At the harmonic transition-state theory on RPBE//rev-vdW-DF2 level, the reaction COH* → OH* + C* on Hf/N-terminated HfN(100) shows a log10 of the forward rate coefficient in s⁻¹ at 200 °C of 12.4, a log10 of the forward rate coefficient in s⁻¹ at 300 °C of 12.5, a log10 of the forward rate coefficient in s⁻¹ at 400 °C of 12.6 and a log10(k_rev/s⁻¹) at 300 °C, per site at unit coverages of -6.1.
At the harmonic transition-state theory on r²SCAN+rVV10//rev-vdW-DF2 level, the reaction Ni(tmeda)* → Ni(CH3N(CH3)CH2CHN(CH3)CH3)* + H* on Al-terminated NiAl(100) (tmeda: tetramethylethylenediamine) (remark: the same calculation in rev-vdW-DF2 missed its lab check on barriers; the barrier may be too low, as DFT didn't follow the whole path) shows a log10 of the forward rate coefficient in s⁻¹ at 200 °C of 3.6, a log10 of the forward rate coefficient in s⁻¹ at 300 °C of 5.3, a log10 of the forward rate coefficient in s⁻¹ at 400 °C of 6.6 and a log10(k_rev/s⁻¹) at 300 °C, per site at unit coverages of -0.4.